## norsethite MgBaC2O6 (R-3m, #166), biaxial ε∥ = +1.5%, (10-10) plane
DFT-r2SCAN results
CBM effective mass: 0.94 m0

## SnZrHfSe6 (P3m1, #156)
r²SCAN+D3(BJ) results
CBM effective mass: 0.45 m0

## monoclinic tungstic oxide (P21/c, #14), under 4 GPa
DFT-PBE results
CBM effective mass: 0.54 m0
experiment: WO3 (P21/c) at ambient pressure: electron mass = 0.9 m_e (298 K, approximate value)

## CaBrCl (calcium bromide chloride) (P2/m, #10)
DFT-PBE results
CBM effective mass: 0.71 m0